* ScNbO3 in Pmmn: r2SCAN meta-GGA theoretical density 5.42 g/cm3, energy above the convex hull of competing phases 17 meV/atom, E_coh 7.03 eV/atom